Computed values

Rb2AuCuTe2 (C2/m) | SOGGA11 | lowest optical phonon at the zone centre (negative if imaginary) 19.01 cm⁻¹
SrPb3Ga4O10 (P1) | CAM-B3LYP | theoretical band gap 5.45 eV
B3N2P (Imm2), +2.4% biaxial strain in the (100) plane | GFN1-xTB (tight binding) (remark: without LO-TO splitting) | highest zone-center phonon 922 cm⁻¹
GeAs4STe6 (P-3m1) | rVV10 | volume 28.1 Å³ per atom
RbKCa2P2 (P4mm) | HSE06 hybrid DFT | electron effective mass 0.28 electron masses
AuGaSe2 (R-3m) | PET-OMat-S (machine-learned potential) | elastic constant C11 59.59 GPa | elastic constant C12 28.28 GPa | elastic constant C13 35.70 GPa | elastic constant C33 215.8 GPa | elastic constant C44 -0.04 GPa
CrC2 (P6/mmm) | OFR2 (remark: not the ground state) | formation energy 0.89 eV per atom
HfSiO4 (I41/amd), +1% uniaxial strain along [001] | SevenNet-l3i5 (machine-learned potential) | lowest optical phonon at the zone centre (negative if imaginary) 133.9 cm⁻¹